{"formula": "hydroxylated monoclinic HfO2(-111), with 2.3 terminal OH and 2.3 bridging OH per nm²", "case": "reaction O-Hf(NEtMe)3* + O3 → O-Hf(NEtMe)2(NMeCHMe-OOOH)* (oxidant's insertion; following O-H* + Hf(NEtMe)4 → O-Hf(NEtMe)3* + HNEtMe; the grafted Hf is bonded to two O of the surface), 1.31 nm² cell", "xc": "rev-vdW-DF2//r2SCAN+rVV10", "remark": "not checked against measurements", "energy of the product relative to the separated reactants [eV]": -2.43, "reaction energy at the most stable site found, from separated reactants to product [eV]": -2.71}
{"formula": "amorphous SiO2 surface with an OH density of 4.1 nm⁻²", "case": "reaction OH* + ethanedithiol → C2H5S2* + H2O (ethanedithiol = 1,2-ethanedithiol), A = 1.45 nm², P = 10 Pa", "xc": "transition-state theory on ωB97M-V//r2SCAN+rVV10", "remark": "not checked against measurements; one patch of a glass that a learned potential made; the slab has a lower form", "Arrhenius activation energy of the gaseous product's desorption step, 250 °C [eV]": 0.51, "log10 k_des (k_des in s⁻¹) for the gaseous product at 250 °C": 11.2}
{"formula": "InGaZnO4 (amorphous, low density, 5.53 g/cm³)", "case": "In atom (bonded to 6 O; 3.55 Å from the defect) at interstitial H (charge +1; as a hydroxyl; nearest metals Zn at 2.3 Å, Zn at 2.4 Å, In at 2.5 Å, Ga at 2.7 Å and Ga at 3.4 Å)", "xc": "LAK on r2SCAN geometries", "remark": "such values missed their lab check, which had only other elements; a learned potential made the glass", "¹¹⁵In nuclear quadrupole coupling constant (C_Q) [MHz]": 160}
{"formula": "aluminum interstitial in amorphous La2Si2O7", "case": "cell average, taking the minimum-energy configuration from each cell", "xc": "r2SCAN", "remark": "not checked against measurements; a learned potential made the glass", "trap level E_t − E_v (3+/+) [eV]": 3.60}